Simulation summary

We ran OFR2 on Y replacing Ba in BaMg2Si2 (space group I4/mmm, tetragonal) (1 in 5) and found that its density of states within about 0.4 eV of the Fermi level is 0.356 states/eV per atom.
We ran PBEsol on Re replacing W in Nb2WCo8Al (space group R3m, rhombohedral) (1 in 4) and found that its lattice constant a is 4.650 Å, its lattice constant c is 22.81 Å, its mean distance from the doped site to its 16 nearest neighbours is 2.748 Å and its change in volume per atom is -0.076 %.
When Zn2SeTe (space group I-42d) is calculated with Stillinger-Weber (force field), the elastic constant C44 is 38.59 GPa, the Poisson's ratio (Hill average) is 0.313, the longitudinal speed of sound in a polycrystal is 4.631 km/s, the transverse speed of sound in a polycrystal is 2.418 km/s and the elastic Debye temperature is 273.2 K.
When Cr2Ti2WC5 (space group R-3m, rhombohedral) is calculated with PBEsol, the density of states within about 0.4 eV of the Fermi level is 0.513 states/eV per atom, the spin polarisation near the Fermi level is 19.72 % and the largest spin moment on one atom is 1.060 μB.
We ran MVS on BaFe2Se4 (space group I4/m, tetragonal) (remark: not the ground state; doubtful) and found that its density of states within about 0.2 eV of the Fermi level is 0.803 states/eV per atom.
We ran PET-OMat-S (machine-learned potential) on Ba2SbAs (space group Cm, monoclinic) and found that its energy of mixing from BaSb and BaAs in the C2/m structure is 22.18 meV/atom.
We ran N12-SX on the (100) surface of FrTl2Cl3 (space group I4/mmm) (4.7 Å film) (remark: doubtful: it includes the strain energy of another functional's geometry) and found that its surface energy is 0.10 J/m2.
We ran PET-MAD-S 1.6 (machine-learned potential) on MgRuGa (space group I4mm, tetragonal) (remark: without LO-TO splitting) and found that its top optical phonon is 321 cm-1.
When a neutral O vacancy in BaIr2O6 (space group P-31m) (27-atom cell) is calculated with PBEsol, the density of states within about 0.4 eV of the Fermi level is 0.609 states/eV per atom.
We ran PBEsol on CaMgGe4O10 (space group Pmc21) and found that its energy of mixing from CaGe2O5 and MgGe2O5 in the Pbam structure is 7.061 meV/atom.
When Ta8Ru (space group I4/mmm, tetragonal) is calculated with r²SCAN+SOC, the density of states within about 0.2 eV of the Fermi level is 0.928 states/eV per atom.
When the (001) surface of Ta2MoO6 (space group P42/mnm) (12.8 Å film) is calculated with SCAN+rVV10 (remark: doubtful: it includes the strain energy of another functional's geometry), the surface energy is 2.62 J/m2.
When a neutral Ge monovacancy in YGaGe (space group P3m1, trigonal) (24-atom cell, from the pure elements) is calculated with r²SCAN-L (remark: doubtful: it includes the strain energy of another functional's geometry), the defect formation energy is 0.67 eV.
We ran MS-B86bl on Ge replacing Al in Co2AlSi2 (space group P-3m1, trigonal) (1 in 9) and found that its density of states within about 0.4 eV of the Fermi level is 0.308 states/eV per atom.
When the (11-20) surface of ZrPtGe (space group P63mc) (4.3 Å film) is calculated with optPBE-vdW, the density of states within about 0.2 eV of the Fermi level is 0.523 states/eV per atom.
When Ni4Al (space group Imma, orthorhombic) is calculated with HSE06 (remark: doubtful: it includes the strain energy of another functional's geometry), the energy of formation is -0.29 eV/atom.
We ran PET-OMat-S (machine-learned potential) on TaIr4Al5 (space group P4/mmm, tetragonal) and found that its volume is 14.3 Å³/atom.
We ran PBEsol on a (101)-oriented film of Sc3CuAl2 (about 12 Å thick ({310} on the underlying cubic axes)) and found that its work function is 3.55 eV.
We ran r²SCAN+D3(BJ) on Sb replacing S (site 1 of 5) in Mo4S5Se3 (space group P3m1, trigonal) (6.67% Sb) and found that its lattice constant a is 3.226 Å, its lattice constant c is 25.36 Å, its mean distance from the doped site to its 3 nearest neighbours is 2.751 Å and its change in volume per atom is 1.332 %.
We ran SevenNet-l3i5 (machine-learned potential) on PdNi2Zn3 (space group P4/mmm, tetragonal) and found that its energy of formation is -0.35 eV/atom.
We ran r2SCAN on the (11-20) facet of MnFeNi2 (space group R3m, rhombohedral) (6.1 Å film) (remark: doubtful) and found that its surface energy is 2.03 J/m2.
We ran r2SCAN on P substituting for O in Ba2SnTiO6 (space group Fm-3m) (16.7% P) and found that its calculated widest gap near the Fermi level is 0.240 eV and its calculated gap between filled and empty levels is 0.000 eV.
When the (100) surface of Pb4SnS5 (space group I4/m) (13.9 Å film) is calculated with r2SCAN, the ionization energy is 4.33 eV.
We ran PBEsol on InGa7Al2As2Sb8 (space group Pm, monoclinic) and found that its volume is 28.1 Å³/atom.